DFT results

Nb3S4 (Pnnm), (110) surface
functional: r2SCAN+rVV10
surface formation energy: 1.44 J/m^2

Pb15MoS16 (I4/mmm), (211) surface
functional: r2SCAN+rVV10
surface formation energy: 0.44 J/m^2

rhombohedral Al3RhO6(2-1-13) surface (R3)
functional: DFT (r2SCAN)
remark: may be polar
surface formation energy: 2.11 J/m^2

hexagonal LiBaP(10-11) surface (P-6m2)
functional: DFT (r2SCAN)
remark: may be polar
surface formation energy: 0.81 J/m^2

SbSI (P-3m1), (01-11) surface
functional: r2SCAN+D4
surface formation energy: 0.14 J/m^2

orthorhombic ordered Ta0.5Nb0.5N(001) surface (Pmm2)
functional: DFT (r2SCAN)
surface formation energy: 2.78 J/m^2

tetragonal Zn2AlPN4(123) surface (I-4)
functional: DFT (r2SCAN)
remark: may be polar
surface formation energy: 2.72 J/m^2

trigonal LaAlN2(10-12) surface (P3_121)
functional: DFT (r2SCAN)
surface formation energy: 1.84 J/m^2